DFT results

With PBEsol, we obtain for trichromium silicide (space group Fm-3m) a magnetization M of 0.2 μB/atom.
With PBE, we obtain for CoCu3 (001) (space group C2/c) (film thickness 5.3 Å) a magnetization M of 0.4 μB/atom.
Calculations on the (100) surface of BaFe2P2O8 (space group P-1) (4.0 Å film) with r2SCAN yield a magnetization M of 0.6 μB/atom.
Calculations on cobalt aluminide (11-20) (space group R-3m) (film thickness 8.1 Å) with PBE yield a magnetization M of 0.4 μB/atom.